Simulation summary

We ran vdW-DF3-opt1 on Sc4Ta4Sn3Ge (I4mm) and found that its formation energy per atom is -0.5 eV per atom.
When InBNP (R3m) is calculated with mBJ, the average electron effective mass is 0.23 mₑ.
When Ra3CaO4 (Cmmm) is calculated with HISS+SOC, the calculated band gap is 3.0 eV.
We ran HSE03 on the rubidium yttrium chloride Rb<sub>3</sub>YCl<sub>6</sub> (#148) (lattice parameters set to Rb<sub>3</sub>YBr<sub>6</sub> values) and found that its calculated smallest direct gap is 5.907 eV.